{"compound": "tetragonal Sr4SmAsS4", "space_group": "I4/m", "method": "PBEsol", "PBEsol Eg of the non-f bands at the Hubbard-I valence [eV]": 1.0}
{"compound": "cubic Eu3Al2Si3O12", "space_group": "Ia-3d", "method": "PBEsol", "PBEsol Eg of the non-f bands at the Hubbard-I valence [eV]": 4.1}